Calculated properties

## MoSi₂ thermal ALD using MoO₂Cl₂ first, SiHCl₃ second and H₂ third, on the Mo/Si-terminated tetragonal MoSi₂(110) substrate, doses: 10 Pa for 2 s then 100 Pa for 10 s then 100 Pa for 10 s, with 5 s purges
a mean-field microkinetic model on optB88-vdW//rev-vdW-DF2 (worse than guessing on published processes) results
remark: this model missed its lab check; some by-products' volatility is assumed; self-limited growth, off the film's composition; the amount may depend on the film's assumed reach; the cycles swing, perhaps falsely, and their mean is taken
net Mo loading per cycle at T = 400 °C: 6.0 atoms/nm²
net Si loading per cycle at T = 400 °C: 7.5 atoms/nm²